DFT results

Formula; Space group; Theory; Remark; Formation enthalpy [eV/atom]
rhombohedral RbRhS2; R-3m; DFT-PBEsol; -; -0.80
ScRbO2; P63/mmc; MS0; -; -2.62
tetragonal HfVAl2; I4/mmm; DFT-HSE06; -; -0.33
tetragonal IrIn6; P4/mmm; DFT-r2SCAN; -; -0.08
orthorhombic Ta2S5; Cmmm; DFT-PBEsol; -; -0.67
trigonal BaCaCu2Zn2; P-3m1; r2SCAN+SOC; -; -0.14
orthorhombic MgZn3Se3Te; Amm2; DFT-PBEsol; -; -0.72
hexagonal PtCu2; P-62m; DFT (LDA); doubtful: it includes the strain energy of another functional's geometry; -0.01